Computed values

[r2SCAN (VASP)] Ru (Fm-3m), Si_Ru at the (111) intrinsic stacking fault: QTAIM charge of Si in the site adjacent to the fault plane = 0.3 e, closest silicon–ruthenium contact at the position nearest the plane of the fault = 2.657 Å, off-center displacement of Si at the site closest to the fault plane = 0.05 Å, Bader charge on Si in the bulk-like region far from the fault = 0.3 e, minimum Si–Ru distance far from the fault plane = 2.694 Å, off-center displacement of Si far from the fault = 0.00 Å
[r2SCAN on r2SCAN+rVV10 geometries] Cl-terminated Si(100)-(2×1) (one Cl per dimer atom), surface Si atom (bonded to 3 Si, and to C of the adsorbate; 1.9 Å below the adsorbate-free surface's top heavy atom) beside reacted AlEt3 (split into C4H10AlCl (with Cl from the slab, with no bond to the surface) and C2H5 (on Si)), adsorption density 0.85 nm⁻² (remark: other products may be lower): initial-state Bader charge of Si (no core hole) = 0.92 e, final-state Bader charge of Si, including the core-hole charge = -0.68 e
[r2SCAN on r2SCAN+rVV10 geometries] β-Si3N4 (0001) surface without adsorbates, surface Si atom (bonded to 3 N, and to Cl of the adsorbate; 0.3 Å below the adsorbate-free surface's top heavy atom) beside intact adsorbed SiMe3Cl, adsorption density 0.67 nm⁻² (remark: the surface is metastable, as it has a lower form; at best metastable, as a reacted form is lower): initial-state Bader charge of Si (no core hole) = 2.99 e, final-state Bader charge of Si, including the core-hole charge = 2.79 e
[r2SCAN on r2SCAN+rVV10 geometries] bare Ge(100) in the p(2×2) buckled-dimer reconstruction, Si atom (in ClH2Si; bonded to 2 H and Cl, and to Ge of the surface) of reacted SiH2Cl2 (split into ClH2Si (on Ge) and Cl (on Ge)), adsorption density 0.78 nm⁻² (remark: other products may be lower): initial-state Bader charge of Si (no core hole) = 2.11 e, final-state Bader charge of Si, including the core-hole charge = 1.25 e, number of electrons gained by the adsorbate on core-hole formation from Bader analysis, which overestimates the charge transfer = 0.74
[r2SCAN on r2SCAN+rVV10 geometries] clean CoSi2(111) surface with Si–Co–Si trilayer termination, surface Si atom (bonded to 2 Co and Si, and to O of the adsorbate; 0.1 Å above the adsorbate-free surface's top heavy atom) beside adsorbed atomic O, adsorption density 0.91 nm⁻² (remark: a bond of the surface opens): initial-state Bader charge of Si (no core hole) = 1.15 e, final-state Bader charge of Si, including the core-hole charge = 0.47 e
[r2SCAN] 4H-SiC (P63mc), B on C's site next to F on C's site, 4H polytype, charge +2, on the C site with 4 Si at 1.89 Å and the C site with 4 Si at 1.88 to 1.90 Å, atom: Si with 2 C at 1.82 to 1.83 Å and 1 B at 1.84 Å, 1.8 Å from the defect: ground-state partial charge on silicon from Bader analysis = 2.40 e, Bader charge difference Δq of Si (defective minus pristine crystal) = -0.34 e
[r2SCAN on r2SCAN+rVV10 geometries] bare NiSi(010), in the setting Pnma, whose b is the shortest axis, surface Si atom (bonded to 4 Ni and Si, and to N of the adsorbate; level with the adsorbate-free surface's top heavy atom) beside intact adsorbed Co(CO)3(NO), coverage 0.89 per nm² (remark: the thin slab distorts; the surface is metastable, as it has a lower form; partly dissociated, with a bond stretched by over 18%; a bond of the surface opens): initial-state Bader charge of Si (no core hole) = 1.04 e, final-state Bader charge of Si, including the core-hole charge = 0.28 e
[r2SCAN on r2SCAN+rVV10 geometries] (101)-oriented α-cristobalite SiO2 with 4.9 × 10¹⁴ surface F atoms/cm², surface Si atom (bonded to F and 3 O, and to N of the adsorbate; 1.2 Å below the adsorbate-free surface's top heavy atom) beside intact adsorbed HNMe2, adsorption density 0.61 nm⁻²: initial-state Bader charge of Si (no core hole) = 3.24 e, final-state Bader charge of Si, including the core-hole charge = 3.40 e
[r2SCAN on r2SCAN+rVV10 geometries] fluorinated monoclinic HfO2(-111) surface (18.3 F/nm²), Si atom (bonded to 3 C and Cl) of intact adsorbed SiMe3Cl, adsorption density 0.76 nm⁻² (remark: the surface is metastable, as it has a lower form; a bond of the surface opens): initial-state Bader charge of Si (no core hole) = 2.77 e, final-state Bader charge of Si, including the core-hole charge = 1.77 e, number of electrons gained by the adsorbate on core-hole formation from Bader analysis, which overestimates the charge transfer = 0.08
[r2SCAN] TiN (Fm-3m), Si migration by the vacancy mechanism, on N's site, paired with a vacancy of N: Bader charge on Si at the saddle point = -0.36 e, Si magnetic moment at the saddle point = 0.0 μB, transition-state relaxation volume = 16.9 Å³, d_min(Si-N) at the TS = 1.76 Å
[r2SCAN on r2SCAN+rVV10 geometries] adsorbate-free Mo (110) facet, Si atom (in C2H6Si; bonded to 2 C, and to 3 Mo of the surface) of the adsorbed product of the step SiMe3* → SiMe2* + Me* (earlier: SiMe3(NMe2) dissociates at its bond to NMe2), adsorption density 0.89 nm⁻² (remark: the product may have lower forms): initial-state Bader charge of Si (no core hole) = 1.01 e, final-state Bader charge of Si, including the core-hole charge = 0.25 e, number of electrons gained by the adsorbate on core-hole formation from Bader analysis, which overestimates the charge transfer = 1.16
[r2SCAN] sinoite (Si2N2O), interstitial hydrogen (H_i), in the q = -1 charge state: Bader effective charge of an individual Si atom at a distance of 2.9 Å from the defect center = 3.12 e, Bader effective charge of an individual Si atom at a distance of 3.0 Å from the defect center = 3.13 e, Bader effective charge of an individual N atom at a distance of 3.1 Å from the defect center = -2.31 e, Bader effective charge of an individual N atom at a distance of 3.3 Å from the defect center = -2.31 e, average partial charge from Bader analysis of 3 nitrogen atoms 3.5 Å away from the defect center = -2.29 e, Bader effective charge of an individual N atom at a distance of 4.4 Å from the defect center = -2.31 e
[r2SCAN] metal-insulator-metal stack (amorphous SiO2, Ru(0001) electrodes, O excess of 1.1 atoms/nm²), Si atom (bonded to 3 O at 1.63 to 1.67 Å and 1 Si at 2.49 Å; 1.3 Å from the defect's centre; 4.4 Å into the amorphous SiO2 from the electrode's outer plane) at an O vacancy (3.8 Å into the amorphous SiO2 from the electrode's outer plane) in a stack (remark: one small model of the interface): ground-state atoms-in-molecules (AIM) charge on Si = 2.44 e, core-hole-induced increase in on-site electron occupation for bands within about 1 eV of EF = 0.01
[r2SCAN on r2SCAN+rVV10 geometries] bare NiAl(110), Si atom (bonded to 2 H, and to 2 Ni of the surface) of intact adsorbed SiH4, coverage 1.08 per nm² (remark: partly dissociated, with a bond stretched by over 18%): initial-state Bader charge of Si (no core hole) = 1.91 e, final-state Bader charge of Si, including the core-hole charge = 0.76 e, number of electrons gained by the adsorbate on core-hole formation from Bader analysis, which overestimates the charge transfer = 1.52
[r2SCAN on r2SCAN+rVV10 geometries] clean (001) face of TiSi2 in the C54 structure, Si atom (in C3H9Si; bonded to 3 C, and to Si of the surface) of reacted SiHMe3 (split into C3H9Si (on Si and Ti) and H (on Si and Ti)), adsorption density 0.64 nm⁻² (remark: the thin slab distorts; the surface is metastable, as it has a lower form; other products may be lower): initial-state Bader charge of Si (no core hole) = 1.99 e, final-state Bader charge of Si, including the core-hole charge = 1.00 e, number of electrons gained by the adsorbate on core-hole formation from Bader analysis, which overestimates the charge transfer = 0.95
[r2SCAN on r2SCAN+rVV10 geometries] clean RuAl(110) surface, Si atom (bonded to 4 O, and to Ru of the surface) of intact adsorbed Si(OEt)4, adsorption density 1.00 nm⁻² (remark: at best metastable, as a reacted form is lower): initial-state Bader charge of Si (no core hole) = 2.46 e, final-state Bader charge of Si, including the core-hole charge = 2.12 e, number of electrons gained by the adsorbate on core-hole formation from Bader analysis, which overestimates the charge transfer = 1.02
[r2SCAN] TiAlN2 (I41/amd), silicon interstitial migration, alloy with ordered site occupancies: Bader charge on Si at the saddle point = 0.86 e, Si magnetic moment at the saddle point = 0.0 μB, transition-state relaxation volume = 23.2 Å³, d_min(Si-N) at the TS = 1.73 Å, d_min(Si-Al) at the TS = 2.03 Å, d_min(Si-Ti) at the TS = 2.15 Å
[r2SCAN on r2SCAN+rVV10 geometries] adsorbate-free W (110) facet, Si atom (in ClSi; bonded to Cl, and to 4 W of the surface) of reacted Si2Cl6 (split into ClSi (on W), Cl2Si (on W) and 3 × Cl (on W)), adsorption density 0.88 nm⁻² (remark: other products may be lower): initial-state Bader charge of Si (no core hole) = 0.50 e, final-state Bader charge of Si, including the core-hole charge = -0.15 e, number of electrons gained by the adsorbate on core-hole formation from Bader analysis, which overestimates the charge transfer = 1.41
[r2SCAN on r2SCAN+rVV10 geometries] bare amorphous InGaZnO4, Si atom (bonded to 3 C and Cl) of intact adsorbed SiMe3Cl, coverage 0.86 per nm² (remark: one small patch, and a learned potential made the glass; at best metastable, as a reacted form is lower): initial-state Bader charge of Si (no core hole) = 2.78 e, final-state Bader charge of Si, including the core-hole charge = 1.80 e, number of electrons gained by the adsorbate on core-hole formation from Bader analysis, which overestimates the charge transfer = 0.10
[r2SCAN on r2SCAN+rVV10 geometries] adsorbate-free Co (0001) facet, Si atom (in H4Si2; bonded to 2 H and Si, and to 3 Co of the surface; one of 2 alike) of reacted Si2H6 (split into H4Si2 (on Co) and 2 × H (on Co)), adsorption density 1.19 nm⁻² (remark: other products may be lower): initial-state Bader charge of Si (no core hole) = 1.22 e, final-state Bader charge of Si, including the core-hole charge = 0.14 e, number of electrons gained by the adsorbate on core-hole formation from Bader analysis, which overestimates the charge transfer = 1.24
[r2SCAN] Nb2N (P-31m), vacancy-assisted silicon migration, substitutional on the Nb site, paired with V_Nb: Bader charge of Si in the lowest-energy configuration = 0.15 e, μ(Si) in the lowest-energy state = 0.0 μB, defect-induced volume change upon relaxation, lowest-energy state = -3.8 Å³, shortest Si-N distance in the lowest-energy state = 1.85 Å
[r2SCAN] an extra Si atom in amorphous W2N, relaxed from the largest voids, mean over sites (remark: a learned potential made the glass): atoms-in-molecules (AIM) charge on Si in its relaxed site = 0.56 e, volume of the Bader basin of Si at its resting site = 12.0 Å³, Si magnetic moment at the energy minimum = 0.0 μB, d_min(Si–X) at rest, X = any neighbouring atom = 1.94 Å
[r2SCAN] MoN (Pnma), vacancy-assisted silicon migration, replacing molybdenum, paired with a molybdenum vacancy, with b < c < a (remark: a structure wasn't relaxed in its final electronic state): Bader charge on Si at the saddle point = 2.45 e, Si magnetic moment at the saddle point = 0.0 μB, transition-state relaxation volume = -2.1 Å³, d_min(Si-N) at the TS = 1.78 Å
[r2SCAN (VASP)] InP (F-43m), substitutional Si solute on the In site at a coherent (111) twin boundary, rotational twin, defect charge q = +1: QTAIM charge of Si in the site adjacent to the fault plane = 1.7 e, closest silicon–phosphorus contact at the position nearest the plane of the fault = 2.309 Å, off-center displacement of Si at the site closest to the fault plane = 0.00 Å, Bader charge on Si in the bulk-like region far from the fault = 1.8 e, minimum Si–P distance far from the fault plane = 2.304 Å, off-center displacement of Si far from the fault = 0.00 Å
[r2SCAN on r2SCAN+rVV10 geometries] a-Al2O3 (7.2 OH/nm²), Si atom (bonded to H and 3 N) of intact adsorbed SiH(NMe2)3, adsorption density 0.90 nm⁻² (remark: one small patch, and a learned potential made the glass; the surface is metastable, as it has a lower form): initial-state Bader charge of Si (no core hole) = 2.94 e, final-state Bader charge of Si, including the core-hole charge = 2.68 e, number of electrons gained by the adsorbate on core-hole formation from Bader analysis, which overestimates the charge transfer = 0.11
[r2SCAN on r2SCAN+rVV10 geometries] Si0.5Ge0.5(100)-(2×1), with one H on each dimer atom, surface Si atom (bonded to H and 2 Si, and to C of the adsorbate; 0.1 Å below the adsorbate-free surface's top heavy atom) beside reacted InMe3 (split into CH3In (on Ge) and 2 × CH3 (on Si)), coverage 0.82 per nm² (remark: one random arrangement of the alloy; other products may be lower): initial-state Bader charge of Si (no core hole) = 1.28 e, final-state Bader charge of Si, including the core-hole charge = 0.01 e